First-principles data

GaN, V_Ga–Ca_Ga, net spin moment: 1 μB for charge -1, 2 μB for charge -2, metastable defect configuration for charge -2 / r²SCAN + one-dimensional multiphonon theory with HSE06 coupling (remark: one charge is never the lowest (negative U); the pair isn't bound at some charges; one charge would lose its carrier to a band; such values missed their lab check badly, and real capture can be far faster) / direct multiphonon capture cross-section at 300 K (electron capture at charge -1) 2.8e-20 cm²
monoclinic InGaZnO4 (P2/m, monoclinic), Zn_Ga–W_In, ordered cation arrangement, at the In site with 6 O nearest neighbours, mean distance 2.19 Å, net magnetization 0 μB in charge state +2 and 1 μB in charge state +1 / r²SCAN + one-dimensional multiphonon theory with HSE06 coupling (remark: such values missed their lab check badly, and real capture can be far faster) / direct multiphonon capture cross-section at 300 K (hole capture at charge +1) 1.1e-22 cm²
monoclinic Ga2O3, H_i–V_Ga, Ga site in a shell of 4 O, mean radius 1.84 Å, charge states +2 and +1 with net moments of 2 μB and 1 μB respectively / HISS + one-dimensional multiphonon theory with HSE06 coupling (remark: the same atoms are lower as another defect; the carrier changes its orbital on the way; one vibration describes it poorly; other routes probably dominate; such values missed their lab check badly, and real capture can be far faster) / direct multiphonon capture cross-section at 300 K (electron capture at charge +2) 2.8e-17 cm²
AlN, P_Al defect, M_tot = 0 μ_B at q = +2, M_tot = 1 μ_B at q = +1 / r²SCAN + one-dimensional multiphonon theory with HSE06 coupling (remark: one charge is never the lowest (negative U); from an extrapolated curve; near or past the s-wave limit, so it only shows fast capture; such values missed their lab check badly, and real capture can be far faster) / direct multiphonon capture cross-section at 300 K (electron capture at charge +2) 9.9e-14 cm²
ordered Hf0.5Zr0.5O2 (Pc, monoclinic), Ta_Hf defect, M_tot = 0 μ_B at q = +1, M_tot = 1 μ_B at q = 0 / HSE06 + one-dimensional multiphonon theory (remark: from an extrapolated curve; near or past the s-wave limit, so it only shows fast capture; such values missed their lab check badly, and real capture can be far faster) / direct multiphonon capture cross-section at 300 K (electron capture at charge +1) 2.5e-13 cm² / direct multiphonon capture cross-section at 150 K (electron capture at charge +1) 5.2e-13 cm² / direct multiphonon capture cross-section at 450 K (electron capture at charge +1) 1.6e-13 cm² / direct multiphonon capture coefficient at 300 K (electron capture at charge +1) 2.2e-06 cm³/s / activation energy of the capture cross-section near 300 K (electron capture at charge +1) -0.03 eV
Si, Sb_Si–S_Si, M_tot = 0 μ_B at q = +1, M_tot = 1 μ_B at q = 0 / r²SCAN + one-dimensional multiphonon theory with HSE06 coupling (remark: it has rearranged away from the named sites; depends on the cell's size; from an extrapolated curve; near or past the s-wave limit, so it only shows fast capture; depends on where the coupling is taken; such values missed their lab check badly, and real capture can be far faster) / direct multiphonon capture cross-section at 300 K (electron capture at charge +1) 2.7e-13 cm²
rutile TiO2, Os_Ti defect, M_tot = 1 μ_B at q = +3, M_tot = 2 μ_B at q = +2 / HSE06 + one-dimensional multiphonon theory (remark: depends on the cell's size; the host also self-traps holes; depends on where the coupling is taken; such values missed their lab check badly, and real capture can be far faster) / direct multiphonon capture cross-section at 300 K (hole capture at charge +2) 1.3e-15 cm² / direct multiphonon capture cross-section at 150 K (hole capture at charge +2) 1.2e-15 cm² / direct multiphonon capture cross-section at 450 K (hole capture at charge +2) 1.4e-15 cm² / direct multiphonon capture coefficient at 300 K (hole capture at charge +2) 9.1e-09 cm³/s / activation energy of the capture cross-section near 300 K (hole capture at charge +2) 0.00 eV
α-Al2O3 (R-3c, rhombohedral), vanadium atom occupying an Al lattice site, M_tot = 0 μ_B at q = +2, M_tot = 1 μ_B at q = +1 / DD-r²SCAN + one-dimensional multiphonon theory with HSE06 coupling (remark: such values missed their lab check badly, and real capture can be far faster) / direct multiphonon capture cross-section at 300 K (hole capture at charge +1) 1.2e-19 cm²
hexagonal La2O3 (P-3m1, trigonal), O_i defect, net spin moment: 0 μB for charge 0, 1 μB for charge -1, metastable defect configuration for charge -1 / HSE06 + one-dimensional multiphonon theory (remark: one charge is never the lowest (negative U); from an extrapolated curve; such values missed their lab check badly, and real capture can be far faster) / direct multiphonon capture cross-section at 300 K (electron capture at charge 0) 5.3e-16 cm² / direct multiphonon capture cross-section at 150 K (electron capture at charge 0) 8.1e-17 cm² / direct multiphonon capture cross-section at 450 K (electron capture at charge 0) 1.2e-15 cm² / direct multiphonon capture coefficient at 300 K (electron capture at charge 0) 6e-09 cm³/s / activation energy of the capture cross-section near 300 K (electron capture at charge 0) 0.06 eV
monoclinic ZrO2, Bi_Zr defect, M_tot = 1 μ_B at q = 0, M_tot = 0 μ_B at q = -1 / DD-r²SCAN + one-dimensional multiphonon theory with HSE06 coupling (remark: one charge is never the lowest (negative U); the host also self-traps holes; other routes probably dominate; such values missed their lab check badly, and real capture can be far faster) / direct multiphonon capture cross-section at 300 K (hole capture at charge -1) 5.8e-21 cm²
4H-SiC, V_C–P_Si, Si_h–C_k site pair, total magnetization 1 μ_B (q = 0) and 0 μ_B (q = -1) / HISS + one-dimensional multiphonon theory with HSE06 coupling (remark: such values missed their lab check badly, and real capture can be far faster) / direct multiphonon capture cross-section at 300 K (electron capture at charge 0) 2.6e-15 cm²
beta-Si3N4 (P63/m), C on Si's site next to Hf on Si's site, net spin 1 μB at charge +1 and 0 μB at charge 0, in a metastable form at charge 0 / DD-r²SCAN + one-dimensional multiphonon theory with HSE06 coupling (remark: such values missed their lab check badly, and real capture can be far faster) / direct multiphonon capture cross-section at 300 K (hole capture at charge 0) 8.3e-16 cm²
tetragonal SrTiO3, Ir_Ti defect, M_tot = 3 μ_B at q = +2, M_tot = 2 μ_B at q = +1 / HSE06 + one-dimensional multiphonon theory (remark: the carrier changes its orbital on the way; depends on the cell's size; may include a distortion of the host itself; from an extrapolated curve; other routes probably dominate; such values missed their lab check badly, and real capture can be far faster) / direct multiphonon capture cross-section at 300 K (electron capture at charge +2) 8.6e-19 cm² / direct multiphonon capture cross-section at 150 K (electron capture at charge +2) 5e-19 cm² / direct multiphonon capture cross-section at 450 K (electron capture at charge +2) 2.1e-18 cm² / direct multiphonon capture coefficient at 300 K (electron capture at charge +2) 9.8e-12 cm³/s / activation energy of the capture cross-section near 300 K (electron capture at charge +2) 0.04 eV